Computed values

Q: What does r²SCAN ΔSCF on r²SCAN+rVV10 geometries give for a surface Hf atom (bonded to 6 O, and to N of the adsorbate; 0.8 Å below the adsorbate-free surface's top heavy atom) beside intact adsorbed SiMe2(NMe2)2 on clean ($\bar{1}$11) face of HfO$_{2}$ in the monoclinic phase (areal coverage of 0.76 per square nanometer) (remark: its lab check passed, but had no case like this; at best metastable, as a reacted form is lower; less sure for a transition metal in a compound)?
A: The Hf 4f7/2 BE shift from the substrate signal is -0.13 eV, the initial-state contribution to the Hf 4f7/2 core-level shift relative to the substrate peak is -0.17 eV and the final-state relaxation term in BE(Hf 4f7/2) − BE(substrate Hf 4f7/2) is 0.04 eV.